According to r2SCAN+rVV10, Ce<sub>4</sub>C<sub>2</sub>IBr<sub>4</sub> [C2/m, monoclinic] has a Fermi-level DOS projected onto Ce 5d orbitals (per eV per Ce atom) of 0.25, a Fermi-level DOS projected onto Ce 4f orbitals (per eV per Ce atom) of 0.13, a Fermi-level DOS projected onto C 2p orbitals (per eV per C atom) of 0.012, a Fermi-level DOS projected onto I 5p orbitals (per eV per I atom) of 0.013 and a Fermi-level DOS projected onto Br 4p orbitals (per eV per Br atom) of 0.014. According to r2SCAN+rVV10, GeTeSe [C2/m, monoclinic] has a Fermi-level DOS projected onto Ge 4s orbitals (per eV per Ge atom) of 0.24, a Fermi-level DOS projected onto Ge 4p orbitals (per eV per Ge atom) of 0.12, a Fermi-level DOS projected onto Te 5s orbitals (per eV per Te atom) of 0.025, a Fermi-level DOS projected onto Te 5p orbitals (per eV per Te atom) of 0.73 and a Fermi-level DOS projected onto Se 4p orbitals (per eV per Se atom) of 0.20.